DFT results

r²SCAN+rVV10 shifted to the HSE06 gap gives Tl3Tb2DyTe6 (C2/m) (remark: 4f levels left out) a calculated onset energy in excess of the band gap Eg of 1.37 eV, a direct absorption onset at α = 10 μm⁻¹ of 2.82 eV, an α_direct at λ = 589 nm of 0.095 per μm and an ideal solar cell efficiency η (thickness L = 0.5 μm, direct absorption) of 5.3 %.